Computed values

Compound  Space group  Method  Result  experiment
BiMg7  P-6m2, no. 187  PBE  shear modulus 13 GPa; Young's modulus 36 GPa  -
ZrNaRbF6  C2/m, no. 12  r2SCAN0  net magnetic moment 0.00 μB/atom  -
V2H  P4_2, no. 77  r2SCAN  calculated band gap 0.00 eV  VH0.5 (alloy): band gap 0 eV (a metal, no gap)
sulvanite-type NbCu3S4  -  HSE06  calculated least direct gap 3.11 eV  -